- hydroxylated α-Al2O3(0001), with 15.3 bridging OH per nm², surface Al atom (bonded to 5 O, and to F of the adsorbate; 1.3 Å below the adsorbate-free surface's top heavy atom; one of 2 alike) beside reacted SnF4 (split into F3HOSn (with OH from the slab, on O) and F (on Al)), coverage 0.73 per nm²: HSE06 ΔSCF on r2SCAN+rVV10 geometries (remark: its lab check passed, but had no case like this; other products may be lower) ΔBE(Al 2p3/2) vs. the substrate peak 0.45 eV